LiAlO₂ (lithium metaaluminate) (space group I4̄2d, No. 122) by AFQMC on cohesion (against r2SCAN) -> auxiliary-field quantum Monte Carlo correction to the cohesive energy 0.03 eV per atom
KNaZn3O4 (space group Cm) by AFQMC on cohesion (against r2SCAN) -> auxiliary-field quantum Monte Carlo correction to the cohesive energy -0.02 eV per atom
RbOH (rubidium hydroxide) (space group Cmc2₁, No. 36) by AFQMC on cohesion (against r2SCAN) -> auxiliary-field quantum Monte Carlo correction to the cohesive energy 0.04 eV per atom
SiAsS (space group C2/m, No. 12) by AFQMC on cohesion (against r2SCAN+rVV10) -> auxiliary-field quantum Monte Carlo correction to the cohesive energy -0.06 eV per atom
AlRb₂H₄F (space group P4/mmm, No. 123) by AFQMC on cohesion (against r2SCAN) -> auxiliary-field quantum Monte Carlo correction to the cohesive energy 0.01 eV per atom
SrAs₂S₄ (space group P1, No. 1) by AFQMC on cohesion (against r2SCAN) -> auxiliary-field quantum Monte Carlo correction to the cohesive energy 0.04 eV per atom
CuPt-ordered AlGaAs₂ (space group R3m, No. 160) by AFQMC on cohesion (against r2SCAN+rVV10) -> auxiliary-field quantum Monte Carlo correction to the cohesive energy -0.10 eV per atom
half-Heusler lithium magnesium nitride by AFQMC on cohesion (against r2SCAN) -> auxiliary-field quantum Monte Carlo correction to the cohesive energy -0.01 eV per atom
Al₄C₂SeS (space group R3m, No. 160) by AFQMC on cohesion (against r2SCAN) -> auxiliary-field quantum Monte Carlo correction to the cohesive energy 0.03 eV per atom
BaMgF₄ (barium magnesium tetrafluoride) (space group Cmc2₁, No. 36) by AFQMC on cohesion (against r2SCAN) -> auxiliary-field quantum Monte Carlo correction to the cohesive energy -0.06 eV per atom
GeS (germanium(II) sulfide) (space group Cmcm, No. 63) by AFQMC on cohesion (against r2SCAN+rVV10) -> auxiliary-field quantum Monte Carlo correction to the cohesive energy -0.12 eV per atom
cubic double perovskite strontium aluminum niobate by AFQMC on cohesion (against r2SCAN) -> auxiliary-field quantum Monte Carlo correction to the cohesive energy 0.03 eV per atom
AlNaP (space group C2/m, No. 12) by AFQMC on cohesion (against r2SCAN) -> auxiliary-field quantum Monte Carlo correction to the cohesive energy 0.01 eV per atom
AlZnON (space group Pmn2₁, No. 31) by AFQMC on cohesion (against r2SCAN) -> auxiliary-field quantum Monte Carlo correction to the cohesive energy 0.02 eV per atom
Ca(N₃)₂ (calcium diazide) (space group Fddd, No. 70) by AFQMC on cohesion (against r2SCAN) -> auxiliary-field quantum Monte Carlo correction to the cohesive energy -0.09 eV per atom
BiScB₂O₆ (space group R3̄, No. 148) by AFQMC on cohesion (against r2SCAN+rVV10) -> auxiliary-field quantum Monte Carlo correction to the cohesive energy -0.15 eV per atom